LAK + a Boltzmann-Landauer line model predicts that a polycrystalline CsCl-type IrAl interconnect line with no liner (aspect ratio 2, 295 K, diffuse walls, grain length = line width) (remark: not checked against measurements; some of the line model's inputs missed their lab checks; the grain boundaries' resistance may not be converged) has a R/L at 8 nm trench width of 12400 Ω/μm, a R/L at 10 nm trench width of 6410 Ω/μm, a R/L at 15 nm trench width of 1940 Ω/μm, a R/L at 20 nm trench width of 835 Ω/μm and a R/L at 50 nm trench width of 58.4 Ω/μm. LAK + a Boltzmann-Landauer line model predicts that a polycrystalline hcp Ru interconnect line with a 1 nm nonconducting liner (trench twice as deep as wide, 295 K, diffuse walls, grain length a third of the conductor's width) (remark: not checked against measurements; some of the line model's inputs missed their lab checks; the functionals differ widely on the bulk resistivity; the grain boundaries' resistance may not be converged) has a R/L at 12 nm trench width of 1460 Ω/μm. r2SCAN + a Boltzmann-Landauer line model gives a polycrystalline L12 Al3Sc interconnect line with a 1 nm nonconducting liner (trench twice as deep as wide, 295 K, diffuse walls, no grain boundaries) (remark: not checked against measurements; some of the line model's inputs missed their lab checks) a R/L at 12 nm trench width of 658 Ω/μm. PBEsol + a Boltzmann-Landauer line model predicts that a polycrystalline CsCl-type RuAl wire with 1 nm of insulating liner (trench twice as deep as wide, 295 K, diffuse walls, no grain boundaries) (remark: not checked against measurements; some of the line model's inputs missed their lab checks) has a R/L at 12 nm trench width of 449 Ω/μm. PBEsol + a Boltzmann-Landauer line model gives a polycrystalline C54 TiSi2 interconnect line with a 1 nm nonconducting liner (trench twice as deep as wide, 295 K, diffuse walls, no grain boundaries) (remark: not checked against measurements; some of the line model's inputs missed their lab checks) a R/L at 12 nm trench width of 842 Ω/μm. LAK + a Boltzmann-Landauer line model predicts that a polycrystalline fcc gold wire with 0.5 nm of insulating liner (aspect ratio 2, 295 K, diffuse walls, grain length = line width) (remark: not checked against measurements; some of the line model's inputs missed their lab checks; the functionals differ widely on the bulk resistivity; the grain boundaries' resistance may not be converged; the grain boundaries' resistance may depend on the cell) has a R/L at 8 nm trench width of 1550 Ω/μm, a R/L at 10 nm trench width of 807 Ω/μm, a R/L at 15 nm trench width of 261 Ω/μm, a R/L at 20 nm trench width of 122 Ω/μm and a R/L at 50 nm trench width of 13.0 Ω/μm. LAK + a Boltzmann-Landauer line model gives a polycrystalline bcc W interconnect line with a 1 nm nonconducting liner (trench twice as deep as wide, 295 K, diffuse walls, grain length a third of the conductor's width) (remark: not checked against measurements; some of the line model's inputs missed their lab checks) a R/L at 12 nm trench width of 2970 Ω/μm. r2SCAN + a Boltzmann-Landauer line model predicts that a polycrystalline C11b WSi2 interconnect line with a 2 nm nonconducting liner (aspect ratio 2, 295 K, diffuse walls, grain length = line width) (remark: not checked against measurements; some of the line model's inputs missed their lab checks; the grain boundaries' resistance may depend on the cell; the grain boundaries' resistance may not be converged; another form of a grain boundary would change it) has a R/L at 10 nm trench width of 34500 Ω/μm, a R/L at 15 nm trench width of 6820 Ω/μm, a R/L at 20 nm trench width of 2440 Ω/μm and a R/L at 50 nm trench width of 130 Ω/μm. LAK + a Boltzmann-Landauer line model predicts that a polycrystalline fcc rhodium wire with 1 nm of insulating liner (trench twice as deep as wide, 295 K, diffuse walls, grain length a third of the conductor's width) (remark: not checked against measurements; some of the line model's inputs missed their lab checks; the functionals differ widely on the bulk resistivity) has a R/L at 12 nm trench width of 883 Ω/μm. r2SCAN + a Boltzmann-Landauer line model predicts that a polycrystalline fcc silver wire with 2 nm of insulating liner (aspect ratio 2, 295 K, diffuse walls, grain length = line width) (remark: not checked against measurements; some of the line model's inputs missed their lab checks; the grain boundaries' resistance may not be converged; the grain boundaries' resistance may depend on the cell) has a R/L at 10 nm trench width of 1250 Ω/μm, a R/L at 15 nm trench width of 276 Ω/μm, a R/L at 20 nm trench width of 106 Ω/μm and a R/L at 50 nm trench width of 7.53 Ω/μm. LAK + a Boltzmann-Landauer line model gives a polycrystalline MnP-type NiSi interconnect line with no liner (aspect ratio 2, 295 K, diffuse walls, grain length = line width) (remark: not checked against measurements; some of the line model's inputs missed their lab checks; the grain boundaries' resistance may not be converged; the grain boundaries' resistance may depend on the cell) a R/L at 8 nm trench width of 3880 Ω/μm, a R/L at 10 nm trench width of 2090 Ω/μm, a R/L at 15 nm trench width of 692 Ω/μm, a R/L at 20 nm trench width of 323 Ω/μm and a R/L at 50 nm trench width of 32.8 Ω/μm. PBEsol + a Boltzmann-Landauer line model gives a polycrystalline CsCl-type NiAl interconnect line with a 2 nm nonconducting liner (trench twice as deep as wide, 295 K, diffuse walls, grains as long as the conductor is wide) (remark: not checked against measurements; some of the line model's inputs missed their lab checks; the grain boundaries' resistance may not be converged; the grain boundaries' resistance may depend on the cell) a R/L at 10 nm trench width of 2410 Ω/μm, a R/L at 15 nm trench width of 552 Ω/μm, a R/L at 20 nm trench width of 222 Ω/μm and a R/L at 50 nm trench width of 18.2 Ω/μm.